Computed values

crystal; space group; system; theory; remark; result
α-cristobalite SiO2(101) with 4.9 single silanols per nm²; -; reaction O-H* + SiHMe(OEt)2 → O-SiHMe(OEt)* + EtOH (first ligand exchange), 1.63 nm² cell; r2SCAN+rVV10; -; "vacuum-referenced highest occupied level of the reacted slab once any volatile product has desorbed -7.10 eV; slab ε_LUMO referenced to the vacuum level (after the step, any evolved gas removed) -1.06 eV; outward dipole of the supercell after the reaction and removal of any gaseous by-product, minus that of the pre-reaction surface 0.48 e Å"
step Mo(C6H6)2* → Mo(cyclo[CCHCHCHCHCH])(C6H6)* + H* on Mo(321) at a NH precoverage of 10.8 × 10¹⁴ cm⁻²; -; 1.67 nm² of surface per periodic cell; rev-vdW-DF2; -; "r(C···H) of the scissile bond in the transition structure 1.50 angstrom; ν_imag of the transition state (magnitude, slab frozen) 881 cm-1; q_ads(TS), net Bader charge -0.40 e; ΔZPE‡ (forward) -0.17 eV"
a-In–Ga–Zn–O with cation ratio In:Ga:Zn = 5:1:6; -; Zn atom (bonded to 4 O at 1.90 to 1.99 Å), defect-free quenched configuration #6; r2SCAN with semicore states; "such values missed their lab check; a learned potential made the glass"; C_Q (e²qQ/h) of ⁶⁷Zn 21.9 MHz
Ti_6 on unpassivated Si(100) p(2×2) (buckled-dimer reconstruction); -; most stable cluster geometry obtained, surface reaction not included; rev-vdW-DF2; "the same calculation in r2SCAN+rVV10 missed its lab check; an atom lies within the surface; the intact adatom is only metastable; a larger cell may hold a lower, longer shape; rests on an intact structure that is metastable against reacting with the surface; the flat form isn't level"; "energy gain per atom on clustering of isolated adatoms (positive if clustering is favourable) -0.10 eV; energy to remove one atom from the cluster as an isolated adatom -0.16 eV"
N2H4 on C2H5/Ru(0001) at a precoverage of 5.9 C2H5/nm²; -; 1.02 nm² of surface per periodic cell; rev-vdW-DF2; -; "closest N(ads)–Ru(surf) contact 2.17 angstrom; N–H bond length in the adsorbate 1.03 angstrom; d_N–N of the adsorbed species 1.47 angstrom"
clean Si(001)-(2×1) surface, ε_xx = ε_yy = +3.0%; -; neutral In atom on Si's site, cell cross-section 2.51 nm² parallel to the surface; r2SCAN+rVV10; "this method missed its lab check; a bare dimer is flat rather than buckled in some state; a structure isn't fully relaxed; includes a rearrangement of the surface; on this stretched face a flat dimer may be lower; the reference has a trapped carrier, so it depends on that one's depth"; "segregation energy from layer 9 to layer 2, negative if favorable -0.91 eV; segregation energy to the 3rd atomic layer from the 9th, under a dimer row (negative = energetically favored) -0.94 eV; E_seg, 9th → 4th layer, under a dimer row (negative if favorable) -1.57 eV"
SiHCl3 adsorbed on Si-terminated Mo3Si(110) precovered with 8.9 Si per nm²; -; 1.35 nm² cell; rev-vdW-DF2; -; "net Bader charge of the adsorbate -0.05 e; adsorbate-induced work function change -0.24 eV; maximum harmonic vibrational wavenumber of the adsorbate 2235 cm-1"
amorphous WO3; -; reaction W-O + H2O → W-OH + H-O of one molecule with one W-O bond, at one 1.83 Å bond picked as typical, with the attacked W bonded to 6 O, and the leaving O to 2 W at an angle of 112° to the bond; r2SCAN+rVV10; "barely checked against measurements; a learned potential made the glass; its cells are open ones, with large voids; probably about 0.2 eV too low, to judge by coupled cluster on molecules; the search is unsure in glasses with a metal; the attacked bond doesn't fully break"; ΔE‡ (relative to the separated gas molecule and glass) 0.40 eV
hexagonal silicon carbide; P63mc; C recoil, polytype 4H, PKA site: one of the inequivalent sites, coordination: 4 Si, cell: 192 atoms, 0 K, recoil angle: ~3° to [0001] and 68° to a bonded neighbor's direction, impact parameter: 0.2 Å to Si at 3.1 Å along the recoil axis; r2SCAN molecular dynamics; -; "max. KE of any other atom (E_PKA = 35.7 eV) 14.1 eV; max. KE of any other atom (E_PKA = 42.8 eV) 19.2 eV; max. KE of any other atom (E_PKA = 51.4 eV) 25.2 eV; max. KE of any other atom (E_PKA = 61.6 eV) 32.4 eV; max. KE of any other atom (E_PKA = 74 eV) 41.0 eV; max. KE of any other atom (E_PKA = 88.7 eV) 50.1 eV"
wurtzite aluminum nitride; P63mc; vacancy–hafnium defect pair (V(Al)–Hf(Al)), charge 0, spin 1, about Cs symmetry, nucleus: N with 3 Al at 1.87 to 1.89 Å, with the most spin, mean of 2 alike; r2SCAN on HSE06 geometries; in a test radical the isotropic part was over 25% off the all-electron value; "isotropic ¹⁴N hfcc 25.6 MHz; ¹⁴N anisotropic hyperfine constant b (A∥ = a + 2b) 18.6 MHz"
ZB indium phosphide; -; hydrogen–oxygen defect pair (H(i)–O(P)), charge +2, Cs symmetry, local vibrational mode: the 2nd highest of 5, a bend or wag of H across its bond to O; HSE06 at r2SCAN's lattice; the structure may be metastable in r2SCAN; harmonic wavenumber for a supercell of 64 lattice sites with single-k-point sampling 970 cm-1
In-Zn-O in the amorphous phase (In:Zn at. ratio 1:5); -; "O atom (bonded to 4 Zn; 3.68 Å from the defect) at interstitial H (charge +1; as a hydroxyl; nearest metals Zn at 2.2 Å, Zn at 2.4 Å, Zn at 2.5 Å, Zn at 2.6 Å and Zn at 3.0 Å)"; DFT-r2SCAN; "such values missed their lab check; a learned potential made the glass; includes a lasting rearrangement of the glass"; "C_Q (e²qQ/h) of ¹⁷O 4.19 MHz; η_Q 0.25"
substitutional As on the Ga site near the interface of HfO2 on GaAs(110); -; 4.9 Å toward the GaAs interior from interface 2, at the lower (110) face of GaAs against HfO2, 4 As neighbour shell; DFT-HSE06; "one site in one model; a metastable level; this method missed its lab check"; "Franck–Condon (vertical) charge transition level, -1 → -2, above the GaAs valence band edge 1.26 eV; reorganisation energy released in charge state -2 after vertical charge transition from -1 0.34 eV; Franck–Condon (vertical) charge transition level, -2 → -1, above the GaAs valence band edge 0.59 eV; reorganisation energy released in charge state -1 after vertical charge transition from -2 0.33 eV; 1D configuration coordinate offset ΔQ, charge states -1/-2 3.8 amu^½ Å"
aqueous-phase Si-O bond-breaking reaction between the HF2⁻ anion and Si(OH)3-OH; -; associative pathway, 6 additional explicit waters, etchant concentration 1 mol/L; ωB97M-V/C-PCM//B3LYP-D4; this method missed its lab check; "activation free energy at 25 °C (largest rise from the reactants or any earlier minimum) 54.1 kJ mol⁻¹; log10 of the pseudo-first-order Eyring rate constant per bond in s⁻¹ at 25 °C and 1 mol/L etchant 3.3"
monoclinic hafnium oxide; P21/c; lutetium–fluorine defect pair (Lu(Hf)–F(O)), charge 0, on the O site with 3 Hf at 2.04 to 2.14 Å, atom: Hf with 6 O at 2.03 to 2.22 Å and 1 F at 2.11 Å, 2.1 Å from the defect; HSE06 ΔSCF on r2SCAN geometries; "such values missed their lab check, which had only other elements; the frozen core may make Hf's shifts 10 to 20% too large"; Hf 4f BE shift vs. pristine crystal 0.30 eV
a Si dangling bond (backed by three Si) near the interface of HfO2 on Si(001); -; 0.7 Å into the Si from interface 2, the lower (001) face of Si against HfO2, total charge 0, reaction: Si-H + NH3 → Si-NH2 + H2; DFT-r2SCAN; "one path at one site in one model; an end point may not be fully relaxed; more than one step, with one saddle converged; not checked against measurements"; TS energy vs. isolated neutral passivated site + NH3(g) 0.56 eV
gas-phase dissociative electron attachment e⁻ + MgCp(SiH3) → MgCp + SiH3⁻; -; -; PBE0-D3(BJ)//ωB97X-D3(BJ); not checked against measurements; thermochemical reaction threshold ΔE(0 K) 1.23 eV
third TS of HF2⁻-induced Si–N bond scission in aqueous Si(NH2)2(OH)-NHSiH3 (a molecular model of silicon nitride); -; "no further explicit waters, etchant at 1 mol/L, associative path; at this point: Si-N breaks"; B3LYP-D4/C-PCM; -; "Si–N distance to the leaving group 2.391 angstrom; magnitude of the imaginary frequency ν‡ 136 cm-1"
gaseous GaF3(py); -; name: trifluoro(pyridine)gallium; binary-encounter-Bethe (BEB) theory on Hartree-Fock orbitals with an ωB97M-V threshold; this method missed its lab check; σ_max (total electron-impact ionization) 15.4 Å²
amorphous In-Ga-Zn oxide (In:Ga:Zn = 3:2:1); -; "O atom (bonded to 3 In; 3.93 Å from the defect) at an O vacancy with one H 2.0 Å away (charge -1; as H on metal; the missing O was bonded to 3 In and 1 Ga; the metals nearest to the vacant site are Ga at 1.8 Å, In at 1.8 Å, In at 2.2 Å, In at 2.4 Å and Ga at 3.8 Å)"; LAK on r2SCAN geometries; "such values missed their lab check; a learned potential made the glass; it may ionize in a larger cell; metals trap two of the electrons, and in HSE06 such forms are almost never as stable as charge +1"; C_Q (e²qQ/h) of ¹⁷O 4.75 MHz
beta-Si3N4; P63/m; C on Si's site next to Hf on Si's site, net spin 1 μB at charge +1 and 0 μB at charge 0, in a metastable form at charge 0; DFT-r2SCAN; "from an extrapolated curve; such barriers missed their lab check, and real ones can be far lower"; "ΔE_b for hole capture, q = 0 (classical, from potential energy curves along the configuration coordinate) 0.03 eV; ΔE_b for h⁺ capture (Marcus), initial charge state 0 0.04 eV"
GaP; F-43m; recoiling P atom, bonded to 4 Ga, 144-atom cell at 0 K, kicked along [0.32 -0.48 1], 26° from pointing at a bonded neighbour, on a line that passes 1.0 Å from the Ga atom 2.1 Å ahead, one trajectory after a recoil of 39.1 eV; DFT-r2SCAN; not checked against measurements; E_stored (relaxed defect configuration) 5.31 eV
aqueous conversion of [Bi(C2H5O7P2)(H2O)4] (roughly pentagonal bipyramidal, singlet, ligand bound by 1 alcohol O and 2 phosphoryl O, protonated at phosphoryl O ×2) to [Bi(C2H5O7P2)(H2O)3] (square pyramidal, singlet, ligand bound by 2 phosphoryl O, protonated at alcohol O and phosphoryl O); -; "balanced by liquid water; ligand, in any protonation state: 1-hydroxyethane-1,1-diphosphonate"; PBE0-D3(BJ)/SMD//B3LYP-D4 with no outer waters; not checked against measurements; standard Gibbs free energy change at 25 °C 3.0 kJ mol⁻¹
reaction Hf(CH3)2Cp2* + H* → Hf(CH3)Cp2* + CH4* on Si-terminated HfSi(210) (axes b < c < a); -; -; optB88-vdW//rev-vdW-DF2; this method puts whole depositions too far uphill; surface reaction energy ΔE, each adsorbate in its own cell -0.76 eV